Simulation summary

## PtPdTe2Se2 [Pc]
HSEsol results
computed energy separation between the highest filled and lowest empty states: 0.000 eV

## MAX-phase Ti$_{2}$GaN, Hf on the Ti site, substitution level 1/16
DFT (r2SCAN) results
unit-cell parameter a: 3.013 Å
c lattice constant: 13.30 Å
average nearest-neighbor distance at the 3-coordinate dopant site: 2.175 Å
volume change per atom: 1.322 %

## Zr4PdAu [P4/mmm], (110) surface, 7.0 Å film
DFT (r2SCAN) results
work function φ: 3.7 eV

## Ag$_{3}$AsS$_{4}$ [Pmn2$_{1}$, #31]
mTASK results
median energy of optical excitations: 5.794 eV

## CaAuAs (11-20) [P-6m2, #187], 6.5 Å thick film
hybrid DFT (HSE06) results
computed band gap: 0.0 eV

## LaSnO [P4/nmm, #129]
DFT (r2SCAN) results
unit-cell parameter a: 4.086 Å
c lattice constant: 8.429 Å
ρ$_{calc}$: 6.458 g/cc
avg. NN distance r$_{NN}$: 2.625 Å
average bond length from Sn to its 4 closest atoms: 3.127 Å

## ordered Ga$_{0.2}$Al$_{0.8}$N [Immm, #71]
LAK results
electron effective mass m*: 0.54 m₀

## HfP2O6F2 [P-3m1]
SevenNet-l3i5+D3(BJ) (machine-learned potential) results
atomic volume: 14 A^3/atom

## YZnSbO [P4/nmm, #129]
hybrid DFT (HSE06) results
computed E$_{g}$ (direct): 1.257 eV

## NiAl$_{2}$O$_{4}$ [I4$_{1}$/amd, #141], Zr on the Ni site, substitution level 1/4
hybrid DFT (HSE06) results
total magnetization of the cell: 4 Bohr magnetons
maximum local spin moment: 1.456 Bohr magnetons

## Mg$_{4}$NiCu$_{2}$ [R-3m, #166]
hybrid DFT (HSE06) results
computed band gap: 0.0 eV

## RhPd$_{3}$ (100) [I4/mmm, #139], 5.8 Å thick film
DFT (PBEsol) results
avg. NN distance r$_{NN}$: 2.672 Å
film thickness t from the outermost nuclear positions: 3.837 Å
min. internuclear distance: 2.646 Å

## VSnSe$_{4}$ [C2/m, #12], freestanding sheet, number of layers: 1
MACE-MPA-0 (machine-learned potential) results
remark: doubtful: it includes the strain energy of another functional's geometry
formation energy: -0.5 eV atom⁻¹

## ordered In$_{0.625}$Ga$_{0.375}$As [Pm, #6], neutral Ga on the In site (site 2 of 5), supercell of 32 atoms
DFT (r2SCAN) results
average outward relaxation of the first-neighbor shell around the defect: -0.125 Å
largest displacement of a host atom: 0.152 Å

## Sc$_{4}$CS$_{3}$ (100) [I4/mmm, #139], 12.6 Å thick film
HISS results
remark: doubtful: it includes the strain energy of another functional's geometry
surface energy σ: 0.7 J/m2

## Ba$_{5}$Sn$_{2}$Bi [I4/mcm, #140], neutral Sn vacancy, supercell of 32 atoms
DFT (LDA) results
density of states within about 0.4 eV of the Fermi energy: 0.576 states/eV per atom

## Hf3Zr2Se10, neutral Se vacancy (site 3 of 5) in a sheet, 30-atom cell
hybrid DFT (HSE06) results
remark: doubtful: differences from other cells or methods may come from unequal k-meshes, smearings or other settings
computed largest energy gap near the Fermi level: 1.254 eV

## Y2RuCoSi2 [P-4m2], neutral Si-on-Co antisite, 24-atom cell, from the pure elements
r²SCAN+rVV10 results
remark: doubtful: it includes the strain energy of another functional's geometry
E$_{form}$: 1.2 eV

## Au3Cu5Sn8 [P3m1], neutral Cu vacancy (site 4 of 5), 48-atom cell, from the pure elements
DFT (r2SCAN) results
E$_{form}$: 0.4 eV

## Cs$_{2}$BaSn$_{2}$S$_{4}$ [C2/m, #12]
r²SCAN+SOC results
computed E$_{g}$ (direct): 1.245 eV

## Ca$_{2}$SnO$_{4}$ [Pbam, #55], Ir on the Sn site, substitution level 1/4
DFT (r2SCAN) results
total magnetization of the cell: 1 Bohr magnetons
maximum local spin moment: 0.569 Bohr magnetons

## AlGaTeSe$_{4}$ [I-4, #82]
r²SCAN+D3(BJ) results
remark: doubtful
electron effective mass m*: 0.28 m₀

## Ni$_{5}$Si$_{2}$ (110) [Cccm, #66], 10.0 Å thick film
r²SCAN+rVV10 results
surface energy σ: 2.2 J/m2

## Zr$_{2}$AgSe$_{4}$ [I4$_{1}$/amd, #141], Hf on the Zr site, substitution level 1/8
DFT (PBEsol) results
energy of substitution: 0.2 eV